DFT results

Calculations on tetragonal (P42/nmc) ZrO2 with Ca on 6.25% of the cation sites and Nb on 12.5% of the cation sites (stress-free, one quasi-random Zr26Nb4Ca2O64 cell) with r2SCAN+rVV10 yield an effective coordination number of Nb of 5.2, a mean bond length of Nb of 1.974 Å, an effective coordination number of Zr of 6.4, a mean bond length of Zr of 2.143 Å, an effective coordination number of Ca of 7.6 and a mean bond length of Ca of 2.340 Å.
With r2SCAN+rVV10, we obtain for antipolar orthorhombic (Pbca) ZrO2 with Mg on 6.25% of the cation sites and Nb on 12.5% of the cation sites (stress-free, one quasi-random Zr26Nb4Mg2O64 cell) an effective coordination number of Nb of 6.4, a mean bond length of Nb of 2.043 Å, an effective coordination number of Zr of 6.8, a mean bond length of Zr of 2.143 Å, an effective coordination number of Mg of 6.5 and a mean bond length of Mg of 2.169 Å.